{"compound": "IrPt₂Ga₈", "space_group": "No. 12", "method": "DFT-r2SCAN", "reflectance at a wavelength of 450 nm [%]": 51, "reflectance at a wavelength of 550 nm [%]": 51, "reflectance at a wavelength of 633 nm [%]": 52, "reflectance at a wavelength of 650 nm [%]": 52}
{"compound": "MnCoNiIn", "space_group": "No. 216", "method": "DFT-r2SCAN", "Mn–Co nearest-neighbor distance [Å]": 2.60, "Ni–In nearest-neighbor distance [Å]": 2.60}
{"compound": "LuScS₂Br₂", "space_group": "No. 25", "method": "r2SCAN+rVV10 shifted to the HSE06 gap", "lowest photon energy with direct absorption coefficient α_dir ≥ 1 μm⁻¹ [eV]": 3.60, "calculated absorption threshold measured from the band-gap energy [eV]": 0.39, "lowest photon energy with direct absorption coefficient α_dir ≥ 10 μm⁻¹ [eV]": 3.87, "direct absorption coefficient at 589 nm [per μm]": 0.00, "ideal solar cell efficiency for a 0.5 μm thick absorber with direct absorption only [%]": 1.1}
{"compound": "La₂Rh₂GeSi", "space_group": "No. 99", "method": "DFT-r2SCAN", "La 5d electron count per atom (filled states)": 2.3, "mean energy of the filled lanthanum 5d states measured from the Fermi level [eV]": -2.29, "La 4f electron count per atom (filled states)": 0.2, "mean energy of the filled lanthanum 4f states measured from the Fermi level [eV]": -2.19, "Rh 4d electron count per atom (filled states)": 8.3, "mean energy of the filled rhodium 4d states measured from the Fermi level [eV]": -3.35}
{"compound": "TlAuSe", "space_group": "Imma", "method": "r2SCAN+rVV10", "formation enthalpy [eV per atom]": -0.3}
{"compound": "BaNi₄As₃", "space_group": "No. 123", "method": "DFT-r2SCAN", "electric field gradient V_zz at Ba [×10²¹ V/m²]": -8.21, "electric field gradient asymmetry η at the barium nucleus": 0.00, "magnitude of C_Q(Ba) [MHz]": 46.9, "highest zero-field quadrupole resonance frequency of the Ba nuclei [MHz]": 23.4, "electric field gradient V_zz at Ni [×10²¹ V/m²]": -1.30, "electric field gradient asymmetry η at the nickel nucleus": 0.27}
{"compound": "AcZnSbO5", "space_group": "C2/c", "method": "DFT-r2SCAN", "effective hole mass 2° away from the [101] direction [m0]": 1.8, "hole effective mass along the b axis [m0]": 2.2, "effective hole mass 7° away from the [10−1] direction [m0]": 4.4}
{"compound": "KNaPb₂Cl₆", "space_group": "No. 146", "method": "r2SCAN+rVV10", "volume per atom [A^3/atom]": 30}
{"compound": "RaSrPb2O6", "space_group": "Pmc21", "method": "DFT-r2SCAN", "electric field gradient V_zz at Pb [×10²¹ V/m²]": 2.27, "electric field gradient asymmetry η at the lead nucleus": 0.51}
{"compound": "Sc₅HfP₆", "space_group": "No. 12", "method": "DFT-r2SCAN", "calculated band gap in the presence of spin-orbit coupling [eV]": 0.00}
{"compound": "SbS", "space_group": "No. 164", "method": "r2SCAN+rVV10", "reflectance at a wavelength of 450 nm [%]": 54, "reflectance at a wavelength of 550 nm [%]": 51, "reflectance at a wavelength of 633 nm [%]": 47, "reflectance at a wavelength of 650 nm [%]": 47}
{"compound": "YMn₂Al", "space_group": "No. 26", "method": "DFT-r2SCAN", "g(E_F) [per eV per atom]": 0.30}
{"compound": "Na4MgSi2Te6", "space_group": "C2", "method": "r2SCAN+rVV10", "calculated minimum direct band gap with spin-orbit coupling [eV]": 2.11}
{"compound": "Y12Al7P", "space_group": "I4/mcm", "method": "DFT-r2SCAN", "saturation magnetisation μ_0M_s [T]": 0.026, "spin polarization at the Fermi level [%]": 19}
{"compound": "C₂₀H₂₀N₄", "space_group": "No. 2", "method": "r2SCAN+rVV10", "calculated smallest direct gap [eV]": 2.87}
{"compound": "SrPd₃Pt₂", "space_group": "No. 191", "method": "DFT-r2SCAN", "absorptive part of the interband relative permittivity at 0.5 eV": 64, "absorptive part of the interband relative permittivity at 0.75 eV": 49, "absorptive part of the interband relative permittivity at 1 eV": 37, "absorptive part of the interband relative permittivity at 1.25 eV": 32, "absorptive part of the interband relative permittivity at 1.5 eV": 30, "absorptive part of the interband relative permittivity at 2 eV": 19}